DFT results

## a free-standing (11-20) film of 3 cation layers cut from α (corundum, R-3c) Ga2O3, indexed on a 5.0 × 5.0 × 13.4 Å cell, bare
one-shot HSE06 on r2SCAN+rVV10 orbitals and geometries results
remark: not checked against measurements
energy of the crystal that it was cut from relative to the bulk β (C2/m) phase: 72.4 meV per cation